Simulation summary

* hexagonal boron nitride (space group P-6m2), neutral V_N center (site 1 of 2), 36 atoms per supercell: LDA (remark: doubtful: the moment doesn't fit the electron count, so bands are partly filled on this k-mesh) net magnetic moment of the simulation cell (spin only) 0.835 Bohr magnetons, maximum atom-resolved spin moment 0.033 Bohr magnetons